Within HSE06, monoclinic Sc₃YO₆ (P2₁/m, monoclinic) is found to have a calculated lowest direct bandgap of 4.27 eV and a calculated E_g^SOC of 4.27 eV.

Within HSE06, SrCdSiSe4 (Ama2) is found to have a calculated lowest direct bandgap of 3.06 eV and a crystal density of 4.63 g/cm^3.

tetragonal Al₂GeTe (I4̄2d, tetragonal) was studied in HSE06, where its calculated lowest direct bandgap equals 1.63 eV.

AgMg2GaTe4 (I-42m) was studied in HSE06, where its calculated lowest direct bandgap equals 2.18 eV.

Within HSE06+D3, trigonal Ge₂Sb₂Se₅ (P3̄m1, trigonal) is found to have a calculated lowest direct bandgap of 0.20 eV, a calculated E_g^SOC of 0.11 eV, a crystal density of 6.13 g/cm^3 and an energy above the lowest-energy combination of other phases of 34 meV atom⁻¹.

Within HSE06, cubic perovskite strontium metasilicate is found to have a calculated lowest direct bandgap of 5.53 eV, a calculated E_g^SOC of 4.84 eV, a crystal density of 5.60 g/cm^3 and an energy above the lowest-energy combination of other phases of 311 meV atom⁻¹. Measurements on SrSiO3 (monoclinic, C2/c) find a density of 3.65 g/cm³.

Sr5Sn2P6 (Pbam) was studied in HSE06, where its calculated lowest direct bandgap equals 1.05 eV.

La3BO3N2 (Pnma) was studied in HSE06, where its calculated lowest direct bandgap equals 2.15 eV.